Simulation summary

Q: What does DFT (LDA) give for orthorhombic Cd₂Mg₂SeS₃ [Pmm2, No. 25]?
A: The average electron effective mass is 0.26 m_e.

Task: estimate the PBEsol+D3 result for GaAl3As3Sb [Cm].
Answer: average electron effective mass 0.27 m_e

Q: What does vdW-DF3-opt2 give for La2SSeH2 [P-3m1]?
A: The average electron effective mass is 0.38 m_e.

Task: estimate the DFT (r2SCAN) result for cubic ScBa₂AsO₆ [Fm-3m, No. 225].
Answer: average electron effective mass 0.57 m_e

Q: What does hybrid DFT (HSE06) give for trigonal Al₅GaN₆ [P31m, No. 157]?
A: The average electron effective mass is 0.30 m_e.

Q: What does mBEEF give for rhombohedral ordered GaTe₀.₅Se₀.₅ [R3m, No. 160]?
A: The average electron effective mass is 0.15 m_e.

Q: What does DFT (r2SCAN) give for CaZn4Te5 [I-4m2]?
A: The average electron effective mass is 0.14 m_e.

Task: estimate the DFT (LDA) result for tetragonal Li₂RbSeCl [I4mm, No. 107].
Answer: average electron effective mass 0.37 m_e